Calculated properties

Tm6UO12 (R-3)
functional: r²SCAN
strongest infrared line wavenumber: 348 cm⁻¹
intensity of the strongest IR band: 4877 km/mol
total IR intensity: 15756 km/mol
max. polar LO freq.: 675 cm⁻¹

Ba2SiTe2Se2 (P21/m)
functional: r2SCAN+rVV10 and r2SCAN
strongest infrared line wavenumber: 370 cm⁻¹
intensity of the strongest IR band: 370 km/mol
total IR intensity: 1355 km/mol
max. polar LO freq.: 421 cm⁻¹

Hf3Mn2S8 (C2/m, #12)
functional: r2SCAN and PBEsol+U
strongest infrared line wavenumber: 180 cm⁻¹
intensity of the strongest IR band: 2619 km/mol
total IR intensity: 8083 km/mol
max. polar LO freq.: 367 cm⁻¹

HfS2 (hafnium disulphide) (P6_3/mmc, #194)
functional: r2SCAN+rVV10 and r2SCAN
strongest infrared line wavenumber: 158 cm⁻¹
intensity of the strongest IR band: 1744 km/mol
total IR intensity: 1800 km/mol
max. polar LO freq.: 329 cm⁻¹